DFT results

According to r2SCAN, Ru5Pt (space group Amm2) has a bulk resistivity times mean free path along the axis where the product is largest of 12.5 ×10⁻¹⁶ Ω m².

According to r2SCAN, MgPd3 (space group I4/mmm) has a bulk resistivity times mean free path along the axis where the product is largest of 19.0 ×10⁻¹⁶ Ω m².

According to r2SCAN+rVV10, monoclinic Rb₂Cu₂MnTe₄ (rubidium copper manganese telluride) (space group C2/m) has a bulk resistivity times mean free path along the axis where the product is largest of 190 ×10⁻¹⁶ Ω m² and a current spin polarisation P of 34 %.

At the r2SCAN+rVV10 level, Ca12As5N2 (space group C2/m) shows a bulk resistivity times mean free path along the axis where the product is largest of 189 ×10⁻¹⁶ Ω m² and a current spin polarisation P of 39 %.

According to r2SCAN, monoclinic intermetallic Mo₂RhPt₆ (space group C2/m) has a bulk resistivity times mean free path along the axis where the product is largest of 18.8 ×10⁻¹⁶ Ω m².

At the r2SCAN level, monoclinic intermetallic Hf₃Pd₂Zn₄ (space group C2/m) shows a bulk resistivity times mean free path along the axis where the product is largest of 21.1 ×10⁻¹⁶ Ω m².

At the r2SCAN level, ScPt4Al3 (space group R-3m) shows a bulk resistivity times mean free path along the axis where the product is largest of 19.2 ×10⁻¹⁶ Ω m².

At the r2SCAN level, tetragonal intermetallic Pd₃Cu₁₂Au (space group P4/mmm) shows a bulk resistivity times mean free path along the axis where the product is largest of 10.5 ×10⁻¹⁶ Ω m².

According to r2SCAN, tetragonal MgCoSi (magnesium cobalt silicide) (space group P4/nmm) has a bulk resistivity times mean free path along the axis where the product is largest of 13.5 ×10⁻¹⁶ Ω m².

At the r2SCAN+rVV10 level, Ba2Cu2Ga (space group R-3m) shows a bulk resistivity times mean free path along the axis where the product is largest of 38.0 ×10⁻¹⁶ Ω m² and a current spin polarisation P of -1 %.

According to r2SCAN, orthorhombic intermetallic Y₂Co₃ (space group Immm) has a bulk resistivity times mean free path along the axis where the product is largest of 53.3 ×10⁻¹⁶ Ω m².

According to r2SCAN+rVV10, monoclinic La₈P₄Se₃ (space group C2/m) has a bulk resistivity times mean free path along the axis where the product is largest of 31.4 ×10⁻¹⁶ Ω m².

According to r2SCAN, Ba2Pt4Sb3As (space group P-4m2) has a bulk resistivity times mean free path along the axis where the product is largest of 74.9 ×10⁻¹⁶ Ω m².

According to r2SCAN, La5Rh4Si10 (space group P4/mbm) has a bulk resistivity times mean free path along the axis where the product is largest of 39.6 ×10⁻¹⁶ Ω m².

According to r2SCAN, rhombohedral Li₄Y₃ThS₈ (lithium yttrium thorium sulfide) (space group R3̄m) has a bulk resistivity times mean free path along the axis where the product is largest of 43.3 ×10⁻¹⁶ Ω m².

At the r2SCAN level, rhombohedral ordered Sc₂AgIn₀.₅Ga₀.₅ (space group R3̄m) shows a bulk resistivity times mean free path along the axis where the product is largest of 19.2 ×10⁻¹⁶ Ω m².